Computed values

With rev-vdW-DF2, we obtain for W$_3$VS$_2$Se$_4$Te$_2$ (P3m1) a magnetic moment of 0.07 μB per atom.
Calculations on intermetallic MoCr$_5$AlGa (Pmm2) (-1.2% isotropic strain within the (001) plane) with r²SCAN yield a density of states within about 0.2 eV of the Fermi level of 0.658 states/eV per atom, an energy relative to the unstrained cell of 5.432 meV/atom and a mean in-plane stress, positive in tension of -5.877 GPa.
Calculations on Sr$_2$BiSbO$_6$ (R$\bar{3}$) (P = 4 GPa) with GGA-PBEsol yield a hole mass (harmonic mean over directions) of 1.141 m_e.
Calculations on Ti2TaMoSe8 (Cm) with rVV10 yield a magnetic moment of 0.07 μB per atom.
With HSE, we obtain for YSc2InAs (P4/mmm) a theoretical band gap of 0.00 eV.
Calculations on intermetallic UCuSn (P6$_3$/mmc) (+1% isotropic strain within the (0001) plane) with PBEsol+SOC yield a magnetic moment of 0.76 μB per atom.
With PET-OMAD-S (machine-learned potential), we obtain for intermetallic HfTa$_4$W$_5$ (P4/mmm) an elastic constant C44 of 55.38 GPa, a Poisson's ratio (Hill average) of 0.384, a longitudinal speed of sound in a polycrystal of 3.969 km/s, a transverse speed of sound in a polycrystal of 1.722 km/s and an elastic Debye temperature of 226.1 K.
Calculations on intermetallic Hf$_2$V$_3$Rh (R$\bar{3}$m) (+0.5% isotropic strain within the (0001) plane) with r²SCAN yield a volume of 16.2 Å³ per atom.